DFT (PBEsol) predicts that Mg7Sc7P2Se12 in R3, no. 146 (near pair) (remark: doubtful: the reference from which the result counts may be unsound) has an energy of the pair relative to the two isolated defects of -0.007 eV. MACE-MPA-0 (machine-learned potential) predicts that ZnGeO3 in Ibam, no. 72 (remark: doubtful: it relaxed to a cell whose proportions differ from the given one's by over 8%) has a heat of formation of -1.70 eV/atom. HSE06 hybrid DFT predicts that Y3Ga2SnGe in Cm, no. 8 has a theoretical E_g of 0.00 eV. r2SCAN meta-GGA predicts that H(O) (next to 1 Mo) in CuMoO4-III in P-1, no. 2 (on 1 of 16 sublattice sites) (remark: not the ground state) has a theoretical max. energy gap near E_F of 0.447 eV and a theoretical gap between the highest occupied and lowest unoccupied levels of 0.000 eV. DFT (PBEsol) gives Pb(Pd) (site 3 of 4) in Pd2BiO4 in P-1, no. 2 (on 1 of 8 sublattice sites) a substitution energy of -0.32 eV. r2SCAN+SOC gives a (11-20)-oriented surface of HfTiN in P3m1, no. 156 (15.5 Å thick film) a workfunction of 3.16 eV. DFT (PBEsol) predicts that Ag3Cu2 in I4/mmm, no. 139 has a theoretical E_g of 0.00 eV. r2SCAN+rVV10+SOC gives neutral Cu(Mg) (next to 5 Cu and 3 Ir) in Mg3IrCu2 in P-3m1, no. 164 (48-atom supercell, elemental reference states) (remark: doubtful: it includes the strain energy of another functional's geometry) a formation energy of 0.73 eV. AM05 predicts that a neutral Al-on-Ga antisite (site 1 of 3) in Ga3Al2N4P in Cm (30-atom cell, from the pure elements) (remark: doubtful: it includes the strain energy of another functional's geometry) has a formation energy of -1.25 eV. r2SCAN+D3(BJ) predicts that a (001)-oriented surface of scheelite ScVO4 (13.2 Å thick film) has a surface energy γ of 0.93 J m⁻². PBEsol+DMFT predicts that a (100)-oriented surface of Sr2CuGe2O7 in P-421m, no. 113 (4.1 Å thick film) has a highest long-lived on-site d-electron moment in the paramagnetic (PM) phase of 0.953 Bohr magnetons and a largest instantaneous d-shell moment m_inst of 0.987 Bohr magnetons. WC predicts that a (100)-oriented surface of CaPtAl in Pnma, no. 62 (3.5 Å thick film) (remark: doubtful: it includes the strain energy of another functional's geometry) has a surface energy γ of 1.38 J m⁻². HSE06 hybrid DFT gives a (110)-oriented surface of Nb5S2 in I4/mmm, no. 139 (9.5 Å thick film) a theoretical E_g of 0.00 eV. r2SCAN meta-GGA predicts that a (001) film of Mg2ZnO3 (about 13 Å thick ({100} on the underlying cubic axes)) has an ionization energy of 5.10 eV. DFT (PBEsol) predicts that a (10-10)-oriented surface of Ni5Si in P-62m, no. 189 (11.0 Å thick film) has a mean density of states in a window of roughly ±0.2 eV centred on E_F of 1.655 states/eV per atom. v2-sregTM predicts that a neutral N interstitial in Ba6RhPd2Au in R3 (30-atom cell) has a mean density of states in a window of roughly ±0.4 eV centred on E_F of 0.598 states/eV per atom.